DFT results

hybrid DFT (HSE06) gives the Sc-Ru-Ni compound Sc3Ru2Ni in P4/mmm, #123 a density of states within about 0.4 eV of the Fermi level of 0.374 states/eV per atom.
DFT (r2SCAN) predicts that the indium selenide In3Se4 in R-3m, #166 has a density of states within about 0.4 eV of the Fermi level of 0.170 states/eV per atom.